Simulation summary

GGA-PBEsol predicts that a (0001) slab of hcp germanium in P63/mmc, No. 194 (12.5 Å thin film) has a workfunction of 4.25 eV. In the lab, Ge (cubic, Fd-3m) shows a work function of 4.8 eV (300 K).
GGA-PBEsol predicts that Vac_Zn (q = 0) in AlZnSc2 in Fm-3m, No. 225 (32-site supercell) has a mean density of states in a window of roughly ±0.4 eV centred on E_F of 0.697 states/eV per atom.
r2SCAN+D3(BJ)-ATM predicts that a neutral Si vacancy in Ge3Si3N8 in P-6 (42-atom cell, from the pure elements) (remark: doubtful: it includes the strain energy of another functional's geometry) has an energy of formation of 12.20 eV.
GGA-PBEsol gives the (11-20) surface of SnSi5 in P3m1 (8.0 Å film, hydrogen-capped) a CBM depth below vacuum of 3.57 eV.
GGA-PBEsol predicts that Bi_Ge (site 2 of 2) in Ge3SiO8 in C2/m, No. 12 (11.1% Bi doping) has a cell parameter a of 8.813 Å, a unit cell dimension b of 5.789 Å, a unit-cell parameter c of 4.446 Å, an average nearest-neighbor distance at the 6-coordinate dopant site of 2.141 Å and a change in cell volume per atom of 4.841 %.
PET-OMat-S (machine-learned potential) gives Vac_Se (q = 0) in Cd2SSe in P3m1, No. 156 (36-site supercell, all Δμ = 0 relative to the elemental phases) an energy of formation of 2.46 eV.
GGA-PBEsol gives Se_i (q = 0) in CdCu2SiSe4 in I-4, No. 82 (32-site supercell) a largest displacement of a host atom of 0.961 Å.
GGA-PBE gives a (11-20) slab of Zn5S2Se2Te in R3m, No. 160 (8.1 Å thin film) an average distance from each atom to its closest neighbor of 2.374 Å, a z_max − z_min of the slab's atomic positions of 7.101 Å and a shortest interatomic distance of 2.278 Å.
GGA-PBE gives a (100) slab of Be2CaGe2 in P4/nmm, No. 129 (12.1 Å thin film) a calculated band gap of 0.00 eV.
GGA-PBE predicts that the (100) surface of AuAl in P21/m (12.8 Å film) has an average distance from each atom to its closest neighbor of 2.607 Å, a z_max − z_min of the slab's atomic positions of 11.32 Å and a shortest interatomic distance of 2.586 Å.
GGA-PBE predicts that Sc_In (q = 0) in ScInO3 in R32, No. 155 (40-site supercell) has a calculated maximum gap around the Fermi energy of 2.928 eV and a calculated energy gap between occupied and unoccupied states of 2.928 eV.
PBE+D3(BJ) gives Sb4SeS3I4 in Pm, No. 6 an electron effective mass of 0.33 mₑ.
PBE+D3(BJ) gives a sheet of InGaSe2 in P3m1 (2 layers) an average distance from each atom to its closest neighbor of 2.570 Å, a thickness d from the bottommost to the topmost atom of 13.32 Å and an average spacing between neighboring layers of 8.076 Å.
GGA-PBE gives Zn_Li (site 2 of 2) in Li4GeSiS6 in Cm, No. 8 (1 in every 12 substituted) a cell parameter a of 6.771 Å, a unit cell dimension b of 11.63 Å, a unit-cell parameter c of 6.295 Å, an average nearest-neighbor distance at the 4-coordinate dopant site of 2.379 Å and a change in cell volume per atom of 0.464 %.
GGA-PBEsol predicts that a (100) slab of orthorhombic perovskite calcium titanate (8.2 Å thin film) has an ionization energy of 6.30 eV.
r²SCAN gives an atomically thin sheet of SnGeSe2 in Pmc21, No. 26 (3 layers thick) (remark: doubtful) an ionization energy of 3.86 eV.
LDA predicts that Vac_Zr (q = 0) in lithium zirconium nitride in P-3m1, No. 164 (45-site supercell) (remark: doubtful) has a net spin magnetic moment per cell of 0.203 μ_B and a largest local magnetic moment (spin contribution) of 0.010 μ_B.
LDA gives a (100) slab of CaC2-type lutetium dicarbide (8.8 Å thin film) a mean density of states in a window of roughly ±0.2 eV centred on E_F of 0.307 states/eV per atom.
PBE+D3(BJ) predicts that an atomically thin sheet of copper(II) selenide in P4/nmm, No. 129 (4 layers thick) has an average distance from each atom to its closest neighbor of 2.427 Å, a thickness d from the bottommost to the topmost atom of 18.97 Å and an average spacing between neighboring layers of 5.272 Å.
GGA-PBEsol gives a (11-20) slab of AlInN2 in R3m, No. 160 (5.0 Å thin film) a surface energy of 1.71 J m⁻².
GGA-PBEsol gives a (11-20) slab of Al3GaN4 in P3m1, No. 156 (7.8 Å thin film) a surface energy of 2.28 J m⁻².
LDA predicts that Vac_Zn (q = 0) in zinc tin nitride in R3m, No. 160 (28-site supercell) (remark: doubtful) has a net spin magnetic moment per cell of 1.901 μ_B.
WC predicts that Se_S (q = 0) in Hg2SSe in P3m1, No. 156 (36-site supercell, all Δμ = 0 relative to the elemental phases) (remark: doubtful: it includes the strain energy of another functional's geometry) has an energy of formation of -0.04 eV.
PET-OMat-S (machine-learned potential) gives Sn2CuAu in P-6m2, No. 187 (remark: without LO-TO splitting) a highest-frequency Γ mode without LO–TO splitting of 220 cm-1.
HSE06@PBE gives the (001) surface of reidite (ZrSiO4) in I41/a (13.1 Å film) a calculated lowest direct bandgap of 6.344 eV.
GGA-PBE gives a (100) slab of dinickel boride in I4/mcm, No. 140 (7.5 Å thin film) an average distance from each atom to its closest neighbor of 2.015 Å, a z_max − z_min of the slab's atomic positions of 6.454 Å and a shortest interatomic distance of 1.957 Å.
GGA-PBE gives VNb3N4 in P-6m2, No. 187 an average volume per atom of 10.4 Å³/atom.
GGA-PBEsol predicts that a (001) slab of Cr2MoSi6 in C222, No. 21 (19.3 Å thin film) (remark: doubtful) has a workfunction of 4.32 eV.
rev-vdW-DF2 predicts that a sheet of W2MoS6 in Cm (3 layers) (remark: doubtful) has a CBM depth below vacuum of 4.48 eV.
PET-OMat-S (machine-learned potential) gives a (001) slab of diiron arsenide in P4/nmm, No. 129 (11.6 Å thin film) a surface energy of 0.74 J m⁻².
r²SCAN predicts that Vac_Sn (q = 0) (site 1 of 2) in Sn4Ge2HfSiO16 in Fmmm, No. 69 (24-site supercell) has a net spin magnetic moment per cell of 4 μ_B and a largest local magnetic moment (spin contribution) of 0.422 μ_B.
PET-OMAD-S (machine-learned potential) predicts that As substituting for Si (site 2 of 2) in SnGe5Si2 in P3m1 (1 in 8) has a substitution energy of 0.31 eV.